Calculated properties

## copper(II) phosphate in No. 2, species: CuP2O6, start: crystal
r²SCAN results
energy to give off solid CuP2O6: 0.84 eV per formula unit of CuP₂O₆
first-step weight loss due to CuP2O6 release: 58.2 %